Simulation summary

* SrPbZrTiO6 (I-4, tetragonal): DFT-PBEsol mean electron effective mass 0.79 electron masses
* rhombohedral cadmium metastannate: WC mean electron effective mass 0.16 electron masses
* Mg3TeSe2 (Cmc21, orthorhombic): DFT-PBEsol mean electron effective mass 0.18 electron masses
* ordered SnSe1.25S0.75 (Cm, monoclinic): r2SCAN+D3(BJ) (remark: doubtful) mean electron effective mass 0.45 electron masses
* Cs2BrCl (P4/mmm): DFT-PBEsol mean electron effective mass 0.31 electron masses
* ordered Mg0.2Cd0.8Se (R3m, rhombohedral): DFT-PBE mean electron effective mass 0.08 electron masses
* Mo2WSn6 (C222, orthorhombic): mBJ (remark: doubtful) mean electron effective mass 0.53 electron masses
* antimony(III) telluride, sheet: PBE+D3 mean electron effective mass 0.11 electron masses
* Ga3Al2BP6 (Cm, monoclinic): DFT-PBE mean electron effective mass 0.34 electron masses
* La2ScAlO6 (Cm): MS2 mean electron effective mass 0.64 electron masses
* WMoS3Se (Cm): r2SCAN+D3(BJ) (remark: doubtful) mean electron effective mass 0.69 electron masses
* Sc3GaB5Al3N12 (P31m, trigonal): DFT-PBEsol mean electron effective mass 1.27 electron masses